1. SrAg3Si [P4/nmm, no. 129]: r2SCAN average Sr Bader charge 1.43 e, average Ag Bader charge -0.40 e, average Si Bader charge -0.24 e
2. PbHfGeO5 [C2/c, no. 15]: r2SCAN average Pb Bader charge 1.47 e, average Hf Bader charge 2.76 e, average Ge Bader charge 2.47 e, average O Bader charge -1.34 e
3. RbMnBrCl2 [R-3m, no. 166]: r²SCAN+U+rVV10 average Rb Bader charge 0.89 e, average Mn Bader charge 1.40 e, average Br Bader charge -0.74 e, average Cl Bader charge -0.77 e
4. V4W3Ru [Pmmm, no. 47]: r2SCAN average V Bader charge 0.83 e, average W Bader charge -0.69 e, average Ru Bader charge -1.25 e